Computed values

At the r2SCAN meta-GGA level, interstitial oxygen in amorphous indium gallium oxide (In:Ga = 3:1) (site hosting a peroxo group at defect charge 0, one O having In neighbors at 2.11 and 2.13 Å, its partner In at 2.12 Å and Ga at 2.14 Å) (remark: a learned potential made the glass; not checked against measurements, and a related check on crystals missed; a single hole may be bound too weakly; one site in one model; includes a lasting rearrangement of the glass) shows an acceptor level (0/1-) below E$_{c}$ of 0.74 eV, a double acceptor level (1-/2-) below E$_{c}$ of 0.67 eV, an acceptor level (0/1-) above E$_{v}$ of 0.55 eV and a double acceptor level (1-/2-) above E$_{v}$ of 0.63 eV.
At the HSE06 (relaxed in HSE06) level, interstitial hydrogen in amorphous indium hafnium oxide (In:Hf = 5:1) (mean value over samples) (remark: a learned potential made the glass; not checked against measurements; the RPA puts such levels lower in energy) shows a thermodynamic transition level (+1/-1) below E$_{C}$ (most favorable site per charge state, only hydride configurations at q = -1) of -0.93 eV.
At the HSE06 hybrid DFT level, O interstitial in amorphous In-Ga-Zn-O (In:Ga:Zn = 3:1:1) (site whose q = 0 relaxed structure is a peroxide, cation distances 1.99 Å (Zn) and 2.18 Å (In) for one O, 2.15, 2.24 and 2.64 Å (all In) for the other) (remark: a learned potential made the glass; not checked against measurements, and a related check on crystals missed; the RPA puts such levels lower in energy; one site in one model; includes a lasting rearrangement of the glass) shows a transition level (0/2-) below E$_{c}$ of 0.48 eV.
According to HISS, a single H substituting for one O in amorphous In–Nb oxide of composition In:Nb = 5:1 (averaged over sites) (remark: a learned potential made the glass; not checked against measurements; single trapped electrons weren't searched, and may be lower in hybrids; some of its traps are shallow in r2SCAN, and may ionise in a larger cell) has a transition level (1+/1-) below E$_{c}$ of -0.49 eV and a thermodynamic transition level ε(+1/-1) measured downwards from the CBM, after any downhill hop in each charge state of -0.67 eV.
At the HSE06 (relaxed in HSE06) level, amorphous gallium zinc oxide (1:5 Ga:Zn) with one O replaced by F (averaged over sites) (remark: a learned potential made the glass; not checked against measurements; some of its traps are shallow in r2SCAN, and may ionise in a larger cell) shows a transition level (1+/1-) below E$_{c}$ of -0.40 eV.
According to r2SCAN meta-GGA, interstitial hydrogen in amorphous indium germanium oxide (In:Ge = 5:1) (S1 (155-atom structural model)) (remark: a learned potential made the glass; not checked against measurements; the RPA puts such levels lower in energy; the trap may ionise in a larger cell) has a CTL (+1/-1) depth from the CBM, most stable site at each charge of -0.89 eV.
According to DD-PBE0, oxygen interstitial in low-density a-InGaZnO$_{4}$ with a density of 5.53 g cm⁻³ (at a site where it rests at charge 0 as a peroxide ion, with O bonded to Zn at 2.06 Å, Ga at 2.28 Å, In at 2.38 Å, and O bonded to Zn at 2.01 Å, In at 2.19 Å) (remark: a learned potential made the glass; not checked against measurements, and a related check on crystals missed; one site in one model) has a transition level (0/2-) below E$_{c}$ of 1.35 eV and a transition level (0/2-) above E$_{v}$ of 2.43 eV.
At the HSE06 hybrid DFT level, Cl on O's site in amorphous In-Ga-Zn oxide (In:Ga:Zn = 2:2:1) (at an O site originally bonded to Ga at 1.93 Å, In at 2.09 Å, Zn at 2.15 Å, In at 2.15 Å) (remark: a learned potential made the glass; not checked against measurements; one site in one model; one of its charges may have a lower form; includes a lasting rearrangement of the glass) shows a transition level (1+/1-) below E$_{c}$ of -0.50 eV.